DFT results

(010)-oriented Ba6O5F surface (space group C2/m, No. 12), 11.6 Å thick film by r2SCAN meta-GGA → specific surface energy 0.9 J m-2
(001)-oriented Zn4Ni2Y surface (space group P4_2/mnm, No. 136), 4.0 Å thick film by r2SCAN meta-GGA → mean distance to the closest neighbouring atom 2.488 Å, film thickness (nucleus to nucleus) 2.114 Å, minimum nearest-neighbour distance 2.443 Å
TaFeTe3 (space group P2_1/m, No. 11) by PBEsol+DMFT → largest persistent d-electron local moment in the paramagnet 1.885 Bohr magnetons, maximum instantaneous local moment of a d shell 2.343 Bohr magnetons
K2AcBiSe4 (space group P2/m), Ba substituting for Ac, 1 in 4 by DFT (PBEsol) → substitution energy 2.1 eV